DFT results

Within r²SCAN, Mo2Rh3Zn [No. 123] is found to have a nearest-neighbour Rh–Zn distance of 2.63 Å and a nearest-neighbour Mo–Rh distance of 2.68 Å.

BaAgFeF7 [No. 9] was studied in r2SCAN+U, where its nearest-neighbour Fe–F distance equals 1.89 Å, its nearest-neighbour Ag–F distance equals 2.07 Å and its nearest-neighbour Ba–F distance equals 2.66 Å.